First-principles data

With GGA-PBEsol, we obtain for Hf2P3Pd3 (space group Pnma) a heat of formation of -0.91 eV/atom.
Calculations on C4NbZr3 (space group Pm-3m) (spin-orbit: if heavy) with r²SCAN yield a phonon-limited resistivity at 300 K along the most conductive direction (r2SCAN, with any spin-orbit correction) of 23.29 μΩ cm, a ρ_max/ρ_min over directions (r2SCAN, SOC-corrected where applicable) of 1.00, a phonon-limited resistivity at 77 K from the Ziman formula (r2SCAN, including any spin-orbit correction) of 2.20 μΩ cm, a temperature coefficient of the phonon-limited resistivity at 300 K (r2SCAN, with any spin-orbit correction) of 0.447 % per K, a Drude scattering time τ at 300 K of 8.8 fs and a Drude plasma frequency calculated with r2SCAN of 4.88 eV.